Calculated properties

At the r2SCAN meta-GGA level, LaMnRuAs2 (I-4m2) shows a volume of 19.4 Å³/atom.
At the r2SCAN meta-GGA level, Ti5BBi3 (P63/mcm) shows a Bi quadrupolar coupling constant CQ (absolute value) of 376 MHz and a highest Bi NQR frequency of 61.3 MHz.
According to r2SCAN meta-GGA, osmium disilicide (C2/m) has a volume of 14.1 Å³/atom.
At the r2SCAN meta-GGA level, the 119Sn Mössbauer parameters of Li3SnSiO4(BO3) (P21/m) shows a Sn Mössbauer isomer shift with respect to CaSnO3 or SnO2 of 0.03 mm/s, a quadrupolar splitting for Sn of -0.48 mm/s, an EFG Vzz (Sn) of 5.71 ×10²¹ V/m² and a ηQ(Sn) of 0.27.
At the HSE06 hybrid DFT level, BaCaFeF7 (P2/c) shows a theoretical direct gap Eg^dir of 5.27 eV.
At the r2SCAN meta-GGA level, CaRu2Sn2B (P4/mmm) shows an imaginary dielectric function ε2 (interband only) at 0.5 eV of 9.7, an imaginary dielectric function ε2 (interband only) at 0.75 eV of 12, an imaginary dielectric function ε2 (interband only) at 1 eV of 34, an imaginary dielectric function ε2 (interband only) at 1.25 eV of 17, an imaginary dielectric function ε2 (interband only) at 1.5 eV of 14 and an imaginary dielectric function ε2 (interband only) at 2 eV of 14.
According to r2SCAN shifted to the HSE06 gap, KHS3 (P21) has a zero-frequency electronic refractive index of 2.00, a clamped-ion dielectric permittivity ε(∞) of 4.00, an index of refraction n for 589 nm light of 2.09, a long-wavelength refractive-index anisotropy of 0.274, an optical anisotropy Δn (589 nm) of 0.337 and a reciprocal dispersive power of 13.
According to r2SCAN+U+rVV10, NaMoCl6 (P42/m) has a molybdenum 4d occupation number per atom of 4.4, a chlorine 3p occupation number per atom of 5.3 and an occupied Cl 3p band centre relative to the VBM of -1.95 eV.